{"formula": "tetragonal TiBi4 intermetallic", "sg": "P4/mcc, #124", "xc": "DFT-PBEsol", "lowest zone-centre optic mode frequency (negative when imaginary) [1/cm]": 24.39}
{"formula": "Sr2NbO4", "sg": "I4/mmm", "xc": "DFT-PBEsol", "lowest zone-centre optic mode frequency (negative when imaginary) [1/cm]": 87.13}
{"formula": "tetragonal TiAgAl2 intermetallic", "sg": "P4mm, #99", "xc": "PET-OMat-S (machine-learned potential)", "lowest zone-centre optic mode frequency (negative when imaginary) [1/cm]": 111.3}
{"formula": "tetragonal Ta8Co intermetallic", "sg": "I4/mmm, #139", "xc": "EAM (force field)", "lowest zone-centre optic mode frequency (negative when imaginary) [1/cm]": 52.24}
{"formula": "TaNb6Co6", "sg": "R-3m", "xc": "PET-OMat-S (machine-learned potential)", "lowest zone-centre optic mode frequency (negative when imaginary) [1/cm]": 78.10}
{"formula": "monoclinic zirconium titanium nitride ZrTiN", "sg": "C2/m, #12", "xc": "PET-OMat-S (machine-learned potential)", "lowest zone-centre optic mode frequency (negative when imaginary) [1/cm]": 150.1}
{"formula": "rhombohedral barium osmium fluoride BaOsF6", "sg": "R-3m, #166", "xc": "SevenNet-l3i5+D3(BJ) (machine-learned potential)", "lowest zone-centre optic mode frequency (negative when imaginary) [1/cm]": -52.54}
{"formula": "monoclinic barium strontium indium arsenide Ba2SrIn2As4", "sg": "C2/m, #12", "xc": "DFT-PBEsol", "lowest zone-centre optic mode frequency (negative when imaginary) [1/cm]": 50.37}
{"formula": "rhombohedral Rb4SSe", "sg": "R-3m, #166", "xc": "PET-MAD-S 1.6 (machine-learned potential)", "lowest zone-centre optic mode frequency (negative when imaginary) [1/cm]": 41.34}
{"formula": "SnGe4C", "sg": "I-4m2", "xc": "PET-OMAD-S (machine-learned potential)", "lowest zone-centre optic mode frequency (negative when imaginary) [1/cm]": 54.23}
{"formula": "hexagonal Hf2V3Fe intermetallic", "sg": "P63/mmc, #194", "xc": "DFT-PBEsol", "lowest zone-centre optic mode frequency (negative when imaginary) [1/cm]": 77.19}
{"formula": "tetragonal cadmium tin zinc telluride CdSnZn2Te4", "sg": "I-4, #82", "xc": "DFT-PBEsol", "lowest zone-centre optic mode frequency (negative when imaginary) [1/cm]": 25.06}
{"formula": "tetragonal RuCoNiAl intermetallic", "sg": "I-4m2, #119", "xc": "MACE-MPA-0 (machine-learned potential)", "lowest zone-centre optic mode frequency (negative when imaginary) [1/cm]": 130.9}
{"formula": "tetragonal Ni4InSn6 intermetallic", "sg": "I-42m, #121", "xc": "DFT-PBEsol", "lowest zone-centre optic mode frequency (negative when imaginary) [1/cm]": 18.43}
{"formula": "Ca4IrCu", "sg": "C2/c", "xc": "DFT-PBEsol", "lowest zone-centre optic mode frequency (negative when imaginary) [1/cm]": 39.66}
{"formula": "monoclinic tungsten phosphide W2P3", "sg": "C2/m, #12", "xc": "PET-OMAD-S (machine-learned potential)", "lowest zone-centre optic mode frequency (negative when imaginary) [1/cm]": 103.1}
{"formula": "MgSc2In", "sg": "Pmmm", "xc": "PET-OMat-S (machine-learned potential)", "lowest zone-centre optic mode frequency (negative when imaginary) [1/cm]": 117.8}
{"formula": "rhombohedral Fe2Ni5 intermetallic", "sg": "R-3m, #166", "xc": "EAM (force field)", "lowest zone-centre optic mode frequency (negative when imaginary) [1/cm]": 56.32}
{"formula": "Mg2Pd2In3", "sg": "C2/m", "xc": "DFT-PBEsol", "lowest zone-centre optic mode frequency (negative when imaginary) [1/cm]": 49.22}
{"formula": "monoclinic CoPdNi intermetallic", "sg": "C2/m, #12", "xc": "PET-OMat-S (machine-learned potential)", "lowest zone-centre optic mode frequency (negative when imaginary) [1/cm]": 114.8}
{"formula": "rhombohedral Ga5PAs3Sb", "sg": "R3m, #160", "xc": "PET-OMat-S (machine-learned potential)", "lowest zone-centre optic mode frequency (negative when imaginary) [1/cm]": 38.29}
{"formula": "monoclinic platinum nickel silver oxide PtNi2Ag3O6", "sg": "C2/m, #12", "xc": "PET-OMat-S (machine-learned potential)", "lowest zone-centre optic mode frequency (negative when imaginary) [1/cm]": 88.80}
{"formula": "cubic TiIrCuAl intermetallic", "sg": "F-43m, #216", "xc": "PET-OMAD-S (machine-learned potential)", "lowest zone-centre optic mode frequency (negative when imaginary) [1/cm]": 107.1}
{"formula": "orthorhombic zirconium molybdenum boride ZrMo2B4", "sg": "Immm, #71", "xc": "SevenNet-0 (machine-learned potential)", "lowest zone-centre optic mode frequency (negative when imaginary) [1/cm]": 105.8}